formula & symmetry & system & functional & remark & result \\
\hline
yttrium oxide Y2O3 & Ia-3 & cubic bixbyite, relaxed uniaxial tension in the [100] direction & r2SCAN & past the first instability in r2SCAN & transverse strain ε_[010] under an applied tensile strain of 20% -5.5 %; transverse strain ε_[010] under an applied tensile strain of 20.6% -6.8 %; transverse strain ε_[010] under an applied tensile strain of 21.2% -7.6 %; transverse strain ε_[010] under an applied tensile strain of 22.5% -10.5 %; transverse strain ε_[010] under an applied tensile strain of 23.1% -11.6 %; transverse strain ε_[010] under an applied tensile strain of 23.8% -12.7 % \\
V_O + 2 F near the a-ZrO2/a-SiO2 interface & - & within non-crystalline ZrO2, 1.2 Å from interface no. 1 & HISS & one site in one model; the defect moves or rebonds away from this site; a lower structure may be missing; not checked against measurements & passivation reaction energy referenced to F2 molecules, with the Fermi level at mid-gap of amorphous ZrO2 (negative = exothermic) -6.68 eV; ΔE for passivation by 2 HF with H2 released, negative if exothermic, E_F at mid-gap of a-ZrO2 -0.60 eV \\
indium zinc oxide (amorphous, 1 In per 3 Zn) & - & O atom (bonded to 1 In and 3 Zn; 2.91 Å from the defect) at an O vacancy with one H 3.4 Å away (charge -1; as H on metal; the missing O was bonded to 3 In and 1 Zn; the metals nearest to the vacant site are In at 1.7 Å, Zn at 2.0 Å, Zn at 2.2 Å, Zn at 2.7 Å and Zn at 3.0 Å) & LAK on r2SCAN geometries & such values missed their lab check; a learned potential made the glass; it may ionize in a larger cell; metals trap two of the electrons, and in HSE06 such forms are almost never as stable as charge +1; the sign means little, as η is near 1 & ¹⁷O C_Q 2.30 MHz \\
antipolar orthorhombic (Pbca) HfO2 with Sn on 6.25% of the cation sites & - & clamped to the polar phase's (111) plane at 0% biaxial strain, in its own lowest orientation, one quasi-random Hf30Sn2O64 cell & LDA & not checked against measurements & film energy relative to the polar orthorhombic phase (Pca2_1) film -17.1 meV per formula unit \\
aqueous oxidation of the Si-Si bond of Si(AsH2)(SiH3)(OH)-SiH3 (a cluster model of silicon with arsenic) by H2O2 & - & 1 M etchant, +3 explicit H2O, multi-step oxidation & B3LYP-D4/C-PCM & this method missed its lab check & Gibbs free energy increase at 25 °C between the two points that define the ωB97M-V barrier 84.5 kJ mol⁻¹ \\
Al(CH3CH(CH2)CH3)2(acac) adsorbed on Al-terminated NiAl(100) & - & acac: acetylacetonate & detailed balance with unit sticking on optB88-vdW//rev-vdW-DF2 & the same calculation in rev-vdW-DF2 missed its lab check on binding energies & log10 of the rate constant for desorption in s⁻¹ at 200 °C -17.5; log10 of the rate constant for desorption in s⁻¹ at 300 °C -10.7; log10 of the rate constant for desorption in s⁻¹ at 400 °C -6.0 \\
In-Ga-Zn oxide (amorphous, 1:2:1 metal atomic ratio) & - & O atom (bonded to 1 In and 2 Ga; 2.57 Å from the defect) at an O vacancy (charge +2; the missing O was bonded to 2 Ga and 1 Zn; nearest metals Zn at 2.1 Å, Ga at 2.3 Å, Ga at 2.9 Å, Ga at 3.0 Å and Zn at 3.7 Å) & LAK on r2SCAN geometries & such values missed their lab check; a learned potential made the glass & ¹⁷O C_Q 4.84 MHz \\
non-crystalline HfO2 carrying 6.7 OH per nm² of surface & - & Ga atom (bonded to 3 Cl, and to O of the surface) of intact adsorbed GaCl3, coverage = 0.84/nm2 & r2SCAN on r2SCAN+rVV10 geometries & one small patch, and a learned potential made the glass; a bond of the surface opens & Bader charge on Ga in the ground state 1.67 e; final-state Bader charge of Ga, including the core-hole charge 1.99 e; change in adsorbate Bader electron population from the ground state to the core-hole state (overestimates electron transfer) 0.22 \\
the gas-phase reaction Mn(SiH3)(CO)5 → Mn(SiH3)(CO)4 + CO & - & - & a collision-limit estimate on PBE0-D3(BJ) & not checked against measurements & upper limit of log10 k∞ (k∞ in s⁻¹) at 200 °C -2.5; upper limit of log10 k∞ (k∞ in s⁻¹) at 300 °C 1.2; upper limit of log10 k∞ (k∞ in s⁻¹) at 400 °C 3.8 \\
the reaction Rh(Me-amd)(CO)2* → Rh(CO)2* + Me-amd* on Rh(111) precovered with 11.4 Al per nm² & - & 1.57 nm² cell, Me-amd: N,N'-dimethylacetamidinate & harmonic transition-state theory on rev-vdW-DF2 & this method missed its lab check on clean surfaces' barriers; the layer has a lower arrangement that the search missed; the surface itself rearranges; the search may have missed a lower arrangement of the layer; no saddle, as the path falls straight to the products; may be too fast, as any rise to the separated fragments isn't counted & base-10 logarithm of the reactive sticking coefficient at 300 °C 0.0 \\
porous OSG low-k dielectric (SiCOH) with Si:CH3 = 3:2 (represented by Si27C18O45H54) & - & reaction Si-O + H2S → Si-SH + H-O of one molecule with one Si-O bond, saddle-point configuration for one bond chosen for a low-lying TS, originally 1.63 Å long, with target Si attached to 3 O and 1 C and departing O to 2 Si at 144° relative to the bond & r2SCAN+rVV10 & the glass is a bond-switching model & QTAIM charge of the attacked Si center 3.00 e; Bader effective charge of the departing O atom -1.54 e; Bader charge q of the S from the incoming molecule -0.54 e; QTAIM charge of the transferred H atom 0.64 e \\
the reaction CH3CH2I* → C2H5* + I* on Ru(0001) precovered with 4.9 C2H5 per nm² & - & 1.02 nm² cell & r2SCAN+rVV10//rev-vdW-DF2 & not checked against measurements; the layer has a lower arrangement that the search missed; the search may have missed a lower arrangement of the layer & ΔE_r (each adsorbed species calculated separately) -1.74 eV \\
ZrN & Fm-3m & Cd on Zr's site & PBEsol on r2SCAN geometries & not checked against measurements & defect formation energy of dissolved Cd, chemical potentials fixed by bulk Cd and bulk Zr 5.01 eV \\
near-interface F-decorated C_Si defect in the polar-face SiO2/4H-SiC stack & - & 4H-SiC(0001) Si-face/SiO2, interface no. 1, 5.8 Å on the semiconductor side & HSE06 & one site in one model; this method missed its lab check & A_iso(C-13) at the site of maximum spin density, q = +2 159.8 MHz \\
indium gallium oxide (amorphous, 2 In per 1 Ga) & - & O atom (bonded to 3 In and 1 Ga at 1.96 to 2.29 Å), quenched structure 3, no defects & r2SCAN & such values missed their lab check; a learned potential made the glass & ¹⁷O C_Q -2.50 MHz; asymmetry η_Q of the quadrupole coupling tensor 0.51 \\
Ge DB with Ge_2O backbonding near the Al2O3/Ge(001) interface & - & 0.3 Å into the Ge from interface 2, the lower (001) face of Ge against Al2O3, total charge 0, reaction: Ge-H → H in one of that atom's back bonds & HSE06 & one path at one site in one model; the bonds that change differ from those named; the products have a lower arrangement; not checked against measurements & E_a,rev 0.34 eV; E_FS − E_IS 0.74 eV \\
a parallel bilayer of WSi2N4 in AbBcBbA BcCaCcB stacking & - & at +4% biaxial strain, sites lettered from the bottom, anions in capitals & LDA & not checked against measurements & VB edge position relative to E_vac on the upper side -4.788 eV; E_C − E_vac,top -3.892 eV \\
hafnium boride HfB2 & P6/mmm & substitutional Ta on the Hf site, chemical potentials bounded by the elemental phases or spontaneous vacancy formation, competing compounds not considered & RPBE on r2SCAN geometries & not checked against measurements; may not be converged with the cell's size & defect formation energy of dissolved Ta, Hf-rich chemical potentials, bulk Ta reference 0.89 eV; defect formation energy of dissolved Ta, B-rich chemical potentials, bulk Ta reference -2.04 eV \\
hafnium zirconium oxide HfZrO4 & Pc & defect pair of substitutional C on the O site and substitutional C on the O site, ordered alloy, ground-state structure in each charge state & HSE06 & not checked against measurements & ΔV_rel (q = -2, E_F = E_V) 6.8 Å^3; trace of the relaxation volume tensor for q = -2, E_F at the CBM 3.3 Å^3; strain derivative of the defect formation energy, dE_f/dε, for biaxial tension in the (001) plane, q = -2, E_F at the VBM -18 meV/%; formation energy change per unit tensile strain under [100] uniaxial stress, q = -2, E_F at the valence band maximum -42 meV/% \\
AlP (F-43m) with Mg on 1.56% of the Al sites (3.8×10²⁰ cm⁻³) & - & periodic array of neutral dopants, at the undoped r2SCAN lattice, no spin-orbit coupling & LAK on r2SCAN geometries & not checked against measurements & dopant-induced energy shift of the lowest-lying state split from the valence-band edge -0.207 eV; Bloch spectral weight of the lowest level of the split VBM 17 %; shift caused by doping in the second lowest of the levels split from the top of the valence band 0.072 eV; spectral weight (SW) of the second lowest of the levels split from the top of the valence band 82 % \\
m-ZrO2 & - & C interstitial, μ_tot(q = -1) = 1 μB, μ_tot(q = -2) = 0 μB, q = -2 in a metastable atomic configuration & r2SCAN & one charge is never the lowest (negative U); the host also self-traps holes; such values missed their lab check & emission linewidth at 0 K for hole capture by the -2 charge state 0.55 eV \\
co-substituted orthorhombic ZrO2 (space group Pbcn, No. 60) with 6.25% Sc occupancy of the cation sites and 3.12% Cl occupancy of the anion sites & - & fully relaxed Zr30Sc2O62Cl2 supercell, one special quasi-random structure & r2SCAN+rVV10 & - & effective coordination number around Sc 5.6; average bond length of Sc 2.105 angstrom; effective coordination number around Zr 5.6; average bond length of Zr 2.095 angstrom; effective coordination number around O 2.9; average bond length of O 2.097 angstrom \\
bare Co(0001) & - & ordered monolayer of the phosphonic acid C7H9O3P (R-PO(OH)2 → RPO3H* + ½ H2, R = benzyl), 3.17 molecules per nm², 1 per cell & rev-vdW-DF2 & this kind of calculation missed its lab check; such tilts were far too large & angle between the chain axis and the surface normal 70 ° \\
CH3C(CH3)OH* dissociation to CH3C(CH2)OH* + H* at the (111) surface of platinum & - & - & rev-vdW-DF2 & - & length of the breaking C-H bond in the transition state 1.53 angstrom; modulus of the imaginary harmonic frequency of the transition structure on a rigid slab 823 cm-1; net Bader charge of the adsorbate at the transition state 0.24 e; ZPVE correction to the forward barrier height -0.13 eV \\